Calculated properties

1. ZnMgS2 (space group Cm), at T = 300 K: r2SCAN meta-GGA κL,a 14 W m-1 K-1, κL,b 16 W m-1 K-1, lattice thermal conductivity κl in the c direction 12 W m-1 K-1
2. AlYO2S (space group P4mm), at T = 600 K: r2SCAN meta-GGA κL,a 12 W m-1 K-1, κL,b 12 W m-1 K-1, lattice thermal conductivity κl in the c direction 8.3 W m-1 K-1
3. MAX-phase GaNb2C, at T = 600 K: r2SCAN meta-GGA (remark: metallic, and in good metals electrons carry most of the heat; by r2SCAN, their part is 31 W/(m K) at 300 K; the lattice part leaves out scattering by electrons, so may be too high) κL 7.7 W m-1 K-1, lattice thermal conductivity κ_pure of isotopically pure material 7.8 W m-1 K-1, polycrystalline lattice thermal conductivity (100 nm grain size) 5.3 W m-1 K-1, lattice contribution to the thermal diffusivity 2.9 mm²/s, constant-volume heat capacity 2.71 MJ/(m³ K), anharmonic phonon linewidth as a percentage of phonon frequency (weighted by heat capacity) 1.6
4. CrVS4 (space group P-6m2), at 300 K: r2SCAN+rVV10 κL,a 71 W m-1 K-1, κL,b 71 W m-1 K-1, lattice thermal conductivity κl in the c direction 3.4 W m-1 K-1
5. TbCrO3 (space group Pnma), at 300 K: r2SCAN+U κL,a 9.9 W m-1 K-1, κL,b 9.7 W m-1 K-1, lattice thermal conductivity κl in the c direction 9.6 W m-1 K-1
6. RhSmSr3O6 (space group R-3c), at T = 600 K: r2SCAN meta-GGA κL 2.5 W m-1 K-1, lattice thermal conductivity κ_pure of isotopically pure material 2.5 W m-1 K-1, polycrystalline lattice thermal conductivity (100 nm grain size) 2.2 W m-1 K-1, lattice contribution to the thermal diffusivity 0.93 mm²/s, constant-volume heat capacity 2.73 MJ/(m³ K), anharmonic phonon linewidth as a percentage of phonon frequency (weighted by heat capacity) 4.3
7. La2WN4 (space group Fddd), at 300 K: r2SCAN meta-GGA κL,a 5.2 W m-1 K-1, κL,b 6.1 W m-1 K-1, lattice thermal conductivity κl in the c direction 6.2 W m-1 K-1
8. CrGaPt2O8 (space group Cmmm), at T = 300 K: r2SCAN meta-GGA (remark: metallic, and in good metals electrons carry most of the heat; the lattice part leaves out scattering by electrons, so may be too high) κL 34 W m-1 K-1, lattice thermal conductivity κ_pure of isotopically pure material 34 W m-1 K-1, polycrystalline lattice thermal conductivity (100 nm grain size) 17 W m-1 K-1, lattice contribution to the thermal diffusivity 12 mm²/s, constant-volume heat capacity 2.89 MJ/(m³ K), anharmonic phonon linewidth as a percentage of phonon frequency (weighted by heat capacity) 0.81
9. CsH3P2O6 (space group P-1), at T = 300 K: r2SCAN meta-GGA κL 1.0 W m-1 K-1, lattice thermal conductivity κ_pure of isotopically pure material 1.0 W m-1 K-1, polycrystalline lattice thermal conductivity (100 nm grain size) 0.98 W m-1 K-1, lattice contribution to the thermal diffusivity 0.64 mm²/s, constant-volume heat capacity 1.59 MJ/(m³ K), anharmonic phonon linewidth as a percentage of phonon frequency (weighted by heat capacity) 7.2
10. Si clathrate IV, at T = 300 K: r2SCAN meta-GGA κL,a 49 W m-1 K-1, κL,b 49 W m-1 K-1, lattice thermal conductivity κl in the c direction 50 W m-1 K-1; vs measured: Si (diamond, Fd-3m): thermal conductivity 1.48 W/(cm K), or 148 W/(m K) (300 K), thermal conductivity 1.57 W/(cm K)
11. Bi2SmO4I (space group P4/mmm), at T = 600 K: r2SCAN meta-GGA κL,a 3.6 W m-1 K-1, κL,b 3.6 W m-1 K-1, lattice thermal conductivity κl in the c direction 0.65 W m-1 K-1
12. La2EuS4 (space group I-42d), at 600 K: r2SCAN meta-GGA κL 1.1 W m-1 K-1, lattice thermal conductivity κ_pure of isotopically pure material 1.1 W m-1 K-1, polycrystalline lattice thermal conductivity (100 nm grain size) 0.92 W m-1 K-1, lattice contribution to the thermal diffusivity 0.65 mm²/s, constant-volume heat capacity 1.70 MJ/(m³ K), anharmonic phonon linewidth as a percentage of phonon frequency (weighted by heat capacity) 5.0
13. SrGd2O4 (space group Pnma), at 300 K: r2SCAN meta-GGA κL 3.1 W m-1 K-1, lattice thermal conductivity κ_pure of isotopically pure material 3.1 W m-1 K-1, polycrystalline lattice thermal conductivity (100 nm grain size) 2.4 W m-1 K-1, lattice contribution to the thermal diffusivity 1.3 mm²/s, constant-volume heat capacity 2.35 MJ/(m³ K), anharmonic phonon linewidth as a percentage of phonon frequency (weighted by heat capacity) 3.4
14. FeBi12O20 (space group I222), at T = 300 K: r2SCAN+U κL,a 0.84 W m-1 K-1, κL,b 0.86 W m-1 K-1, lattice thermal conductivity κl in the c direction 0.91 W m-1 K-1
15. NiSO4 (space group Cmcm), at T = 300 K: r2SCAN+U κL 11 W m-1 K-1, lattice thermal conductivity κ_pure of isotopically pure material 11 W m-1 K-1, polycrystalline lattice thermal conductivity (100 nm grain size) 7.4 W m-1 K-1, lattice contribution to the thermal diffusivity 4.3 mm²/s, constant-volume heat capacity 2.49 MJ/(m³ K), anharmonic phonon linewidth as a percentage of phonon frequency (weighted by heat capacity) 1.2
16. RuSrN3 (space group P2/m), at T = 300 K: r2SCAN meta-GGA (remark: metallic, and in good metals electrons carry most of the heat; the lattice part leaves out scattering by electrons, so may be too high) κL 3.3 W m-1 K-1, lattice thermal conductivity κ_pure of isotopically pure material 3.3 W m-1 K-1, polycrystalline lattice thermal conductivity (100 nm grain size) 2.6 W m-1 K-1, lattice contribution to the thermal diffusivity 1.5 mm²/s, constant-volume heat capacity 2.16 MJ/(m³ K), anharmonic phonon linewidth as a percentage of phonon frequency (weighted by heat capacity) 2.6